compound, space group, case, functional, volume [Å³/atom]
RuPt7, "Fm-3m, #225", -, PBEsol, 14.8
Cd3STe2, "C2, #5", -, r²SCAN, 28.3
CaCo2As2, P-3m1, -, MS-B86bl, 17.6
TiCr5, "C2/m, #12", -1.6% (010) biaxial strain, WC, 11.7
Ti3Mo3PdAl, "R3, #146", -, r²SCAN, 15.6
β-NaFeO2-type magnesium silicon nitride, -, +0.75% (100) biaxial strain, LDA, 10.5
Ta4Si2CN, P-3m1, -, PBEsol, 13.4
MgRh5, "R32, #155", -, HISS, 13.7
BaCaMo2O8, "I-4, #82", -, HSE06, 15.0
W2NbIr, "P42/mmc, #131", -, r2SCAN+SOC, 16.0
CsGaSe2, "C2/c, #15", at 2 gigapascals, r²SCAN, 31.2
K5AgO2S, "P4/mmm, #123", -, r²SCAN, 27.6